| Formula | Symmetry | Case | Method | Remark | Result |
|---|---|---|---|---|---|
| niobium carbide | Fm-3m | vacancy-mediated vanadium diffusion, Nb-site substitutional–vacancy pair, vacancy also on the Nb site | PBEsol on r²SCAN geometries | not checked against measurements; the ideal crystal is unstable in this method | impurity–vacancy binding energy (positive if attractive) 0.04 eV |
| S diffusion along the coincidence interface of Cu(111) with C-terminated 3C-SiC(-1-1-1) | - | 13:9 heterointerface supercell, azimuthal angle 13.9°, misfit strain of -1.4% and -1.4% accommodated in SiC | DFT (r2SCAN) | this method missed its lab check; an idealized interface | energy of substitutional S above the most favourable S configuration there 0.00 eV; excess energy of the S_Cu–V_Cu defect complex over the most favorable S state there 0.44 eV |
| zinc sulfide | F-43m | phosphorus on the sulfur sublattice at the Zn-core 30° Shockley partial dislocation, Burgers vector 1/6⟨112⟩, line along ⟨110⟩, glide plane (111), core structure: glide set, unreconstructed, one defect per 15.2 Å of line | HSE06 on r²SCAN geometries | the same calculation in r2SCAN missed its lab check in Si; includes the potential of a charged line, which depends on the cell | dislocation binding energy for a Fermi level 1.05 eV above the valence band maximum, positive if attractive 0.88 eV; dislocation binding energy for a Fermi level 2.42 eV above the valence band maximum, positive if attractive 0.88 eV |
| second transition state in the aqueous cleavage of the Si-O bond of SiF3-OSi(CH3)3 (a cluster model of a silylated oxide or low-k film) by water | - | 3 further explicit waters, in pure water, associative path; at this point: H transfer | ωB97M-V/SMD//B3LYP-D4 | - | Wiberg bond index of the Si–O bond to the leaving group 0.72; central Si atomic charge (IAO) 2.01 e; IAO charge q(O) of the leaving atom -1.01 e |
| bilayer of MoSiGeN4 (N-Ge-N-Mo-N-Si-N from the bottom) on WSi2N4 in AbBcBbA BaAcAaB stacking | - | anion positions in capital letters, lowest plane first, strained to remove the lattice mismatch | r²SCAN+rVV10 | not checked against measurements | spacing of the atomic planes bounding the van der Waals gap 2.841 angstrom; electrostatic potential of the top vacuum region relative to the bottom one 636.4 mV; interlayer shear mode frequency in the rigid-layer approximation 21.9 cm-1; rigid-layer breathing mode frequency 31.9 cm-1; electron transfer from the bottom layer to the top layer -1.37 ×10¹² cm⁻² |
| rutile germanium dioxide | P42/mnm | Fe dopant on a Ge site (Fe_{Ge}), ground-state configuration in each charge state | DFT (r2SCAN) | one charge would lose its carrier to a band; not checked against measurements | ε(+/0) − Ev -0.11 eV; rate of change with pressure of ET − EV for the (+1/0) level -6 meV/GPa; pressure dependence of the (+1/0) level depth below EC, d(EC − ET)/dP 57 meV/GPa |
| clean copper (111) surface | - | reaction Cl* + SiH3* → SiH3Cl (ligand's removal by a reducing agent's fragment; following SiH3Cl → SiH3* + Cl*; the grafted Si is bonded to three Cu of the surface), periodic surface cell, 0.88 nm² | RPBE//r²SCAN+rVV10 | not checked against measurements | reaction energy including product desorption -0.10 eV; energy of reaction to the adsorbed products (desorption not included) 0.46 eV; E_des of the gaseous product -0.56 eV |
| Ge vacancy near the interface in a HfO2/SiO2/Si0.75Ge0.25(001) stack, Si0.75Ge0.25 strained to Si | - | d = 7.3 Å from interface 4 on the Si0.75Ge0.25 side, lower Si0.75Ge0.25 (001) face contacting SiO2, 1×Ge + 3×Si coordination | TASK | one site in one model; the defect moves or rebonds away from this site; not converged with the cell's size; the same calculation in HSE06 missed its lab check | E(0/-1) − EV, with EV of Si0.75Ge0.25 0.16 eV; E(-1/-2) − EV, with EV of Si0.75Ge0.25 0.52 eV |
| OsAl | Pm-3m | vacancy-mediated Pt diffusion, Os-site substitutional–vacancy pair, vacancy also on the Os site | PBEsol on r²SCAN geometries | not checked against measurements; an upper bound; activation energies built on it missed their lab check | Em (3D) 3.17 eV; highest transition-state energy among the impurity hops, referenced to the ground-state impurity–vacancy complex 2.76 eV |
| AlN(10-10) surface with every topmost Al capped by one NH2 and every topmost N by one H | - | Cl atom (in Cl3Si; bonded to Si; Cl-Si 2.21 Å) of the adsorbed product of the step N-H* + SiCl4 → N-SiCl3* + HCl, surface coverage 1.08 nm⁻² | PBEsol ΔSCF on r²SCAN+rVV10 geometries | its lab check passed, but had no case like this; the product may have lower forms | binding energy Eb of the chlorine 2p3/2 level with respect to the vacuum level of the surface without adsorbates (calibrated to one measured line) 202.13 eV |
| aqueous Si-N scission of Si(OH)F2-NHSiH3 (SiN cluster model) by 2 HF | - | associative mechanism, 3 additional explicit waters, preformed etchant complex at 1 mol/L | PBE0-D3(BJ)/SMD//B3LYP-D4 | this method missed its lab check | Gibbs energy change ΔG for forming the prereaction complex from the separated reactants at 25 °C 23.5 kJ mol⁻¹; ΔG‡(TS1) vs. separated reactants (Si–F formation + H transfer, 25 °C) 40.9 kJ mol⁻¹; Gibbs free energy at 25 °C of adduct intermediate Int1 referenced to the infinitely separated reactants 14.2 kJ mol⁻¹; G(TS2) − G(separated reactants) for H transfer at 25 °C 12.4 kJ mol⁻¹; free energy of intermediate 2 (an adduct) with respect to the isolated reactants at 25 °C -8.2 kJ mol⁻¹; relative Gibbs energy of the post-reaction complex (25 °C, separated reactants as zero) -57.6 kJ mol⁻¹ |
| fluorinated wurtzite ZnO(10-10), with 11.9 F per nm² | - | surface O atom (bonded to 4 Zn; 1.7 Å below the adsorbate-free surface's top heavy atom) beside reacted HBr (split into Br (on Zn) and H (on O)), coverage 0.75 per nm² | r²SCAN on r²SCAN+rVV10 geometries | the surface is metastable, as it has a lower form; other products may be lower | O Bader charge (ground state) -1.24 e; Bader charge of O with the core hole (hole charge included) -0.78 e |